First-principles data

With PBEsol, we obtain for Hg2SSe [P3m1, No. 156] (remark: without LO-TO splitting) a highest phonon wavenumber at q = 0 (without LO–TO splitting) of 243 cm-1.
Calculations on ZrSrO3 [P4mm, No. 99] with LDA yield a theoretical E_gap of 3.17 eV.
Calculations on BiCuRb2Cl6 [P4/mmm, No. 123] with PET-MAD-S 1.6 (machine-learned potential) yield a lowest optical-branch frequency at the BZ center (negative for an imaginary mode) of -92.77 cm-1.
Calculations on NaRbF2 [R-3m, No. 166] with PBE yield a lowest optical-branch frequency at the BZ center (negative for an imaginary mode) of 95.23 cm-1, a mean electronic dielectric constant ε_∞ of 2.030, a direction-averaged n(0) of 1.425 and a birefringence Δn (n_e − n_o) of -0.002.
With PBEsol, we obtain for WMoGe2Si2 [Cm] (-1% biaxial strain in the (001) plane) a theoretical E_gap of 0.00 eV.
Calculations on ZnZrP [P-62m, No. 189] (uniaxially strained by +2.4% along [0001], zero transverse strain) with PBEsol yield an average DOS within approximately ±0.2 eV of the Fermi level of 0.557 states/eV per atom, an E_strained − E_unstrained of 5.615 meV atom⁻¹ and a σ (uniaxial, tension positive) of 4.359 GPa.
With PBEsol, we obtain for IrPt5Co2Si8 [Cm, No. 8] an atomic volume of 13.9 Å³ per atom.
With TPSS, we obtain for a freestanding sheet of GeSb2Se2Te2 (ε_biax = +1.5% in plane) a CBM effective mass of 0.12 m0.